Calculated properties

Cs₂MnTiSe₄ (Fddd, #70), 300 K / r2SCAN+rVV10 / median phonon MFP for thermal transport 4.6 nm / median speed of heat-carrying phonons 1.5 km/s / median phonon scattering time for heat-carrying modes 3.6 ps
PdCrO₂ (R3̄m, #166) / r2SCAN+U / F_vib(50 K) 71 meV/atom / F_vib(100 K) 70 meV/atom / F_vib(200 K) 62 meV/atom / F_vib(298 K) 47 meV/atom / F_vib(600 K) -34 meV/atom / F_vib(1000 K) -197 meV/atom
AlSiO₃ (P3̄1m, #162), 300 K / DFT (r2SCAN) / lattice contribution to the thermal conductivity 61 W/m-K / lattice thermal conductivity without isotope scattering 61 W/m-K / lattice thermal conductivity κL for 100 nm grains 26 W/m-K / lattice thermal diffusivity 26 mm²/s / CV per unit volume 2.37 MJ/(m³ K) / anharmonic phonon linewidth as a percentage of phonon frequency (weighted by heat capacity) 0.54
lanthanum lutetium oxide (R3̄, #148), 300 K / DFT (r2SCAN) / median phonon MFP for thermal transport 64 nm / median speed of heat-carrying phonons 2.4 km/s / median phonon scattering time for heat-carrying modes 21 ps
magnesium pyrovanadate (C2/c, #15), 300 K / DFT (r2SCAN) / κL along a 3.2 W/m-K / phonon thermal conductivity along b 2.9 W/m-K / κph ∥ c 4.1 W/m-K
ScVO4 (P2/c) / DFT (r2SCAN) / total (electronic + ionic) dielectric constant 61.1
Ba₄Ir₃TaO₁₂ (R3̄m, #166) / DFT (r2SCAN) (remark: without LO-TO splitting) / maximum zone-center phonon frequency (no LO-TO splitting) 825 cm^-1
ordered Sb₂Se₂.₆₂₅S₀.₃₇₅ (P1̄, #2) / r2SCAN+SOC (remark: The undoped crystal's own electrons and holes change the coefficient by 10 μV/K or more up to 10¹⁸ per cm³ at 900 K, and the second set's often at heavier doping and lower temperature too. Those values hang on the gap, and on giving electrons and holes the same relaxation time. r2SCAN usually makes a gap too narrow) / intrinsic electron or hole concentration at 600 K 3.7e+15 per cm³ / intrinsic electron or hole concentration at 900 K 2.6e+17 per cm³
Cu2As2O7 (C2/c) / DFT (r2SCAN) / centroid of the Cu-projected phonon DOS 198 cm^-1 / centroid of the As-projected phonon DOS 325 cm^-1 / centroid of the O-projected phonon DOS 458 cm^-1
Y₂TeO₆ (P2₁2₁2₁, #19) / DFT (r2SCAN) / shortest Te–O bond length 1.90 angstrom / shortest Y–O bond length 2.23 angstrom
rubidium triiodide (Pnma, #62) / hybrid DFT (HSE06) / high-frequency relative permittivity 4.40 / real part of the refractive index 2.10 / optical anisotropy Δn 0.601 / optical reflectivity at photon energies below Eg 0.126 / αel 21.7 Å³ per formula unit
C₄H₁₂F₂Ga₂N₂O₈P₂ (P1̄, #2), electrons / HSE06+SOC / Seebeck coefficient S at T = 600 K and doping concentration 1e+18 cm⁻³ -542 uV/K / Seebeck coefficient S at T = 600 K and doping concentration 1e+19 cm⁻³ -345 uV/K / Seebeck coefficient S at T = 600 K and doping concentration 1e+20 cm⁻³ -162 uV/K / Seebeck coefficient S at T = 600 K and doping concentration 1e+21 cm⁻³ -40 uV/K
LiSr₂SiO₄F (P2₁/m, #11) / DFT (r2SCAN) / highest longitudinal-optic (LO) polar mode frequency 1054 cm^-1
SrMg₂(PO₄)₂ (P3̄, #147) / DFT (r2SCAN) / slope of Eg(T) at room temperature -1.85 meV/K / zero-point renormalisation (ZPR) of Eg -883 meV / Eg(300 K) − Eg(static lattice) -1247 meV / thermal shift of the energy gap on going from 0 to 300 K -364 meV / Tr(ε∞)/3 2.40
GaZr₂(PO₄)₃ (R3̄c, #167), holes / HSE06+SOC (remark: The holes are so heavy that they may hop rather than move in bands, which the calculation assumes) / Seebeck coefficient S at T = 900 K and doping concentration 1e+18 cm⁻³ 768 uV/K / Seebeck coefficient S at T = 900 K and doping concentration 1e+19 cm⁻³ 569 uV/K / Seebeck coefficient S at T = 900 K and doping concentration 1e+20 cm⁻³ 370 uV/K / Seebeck coefficient S at T = 900 K and doping concentration 1e+21 cm⁻³ 162 uV/K
Ca₃As₂P (P6̄2m, #189) / r2SCAN+rVV10 (remark: without LO-TO splitting) / maximum zone-center phonon frequency (no LO-TO splitting) 411 cm^-1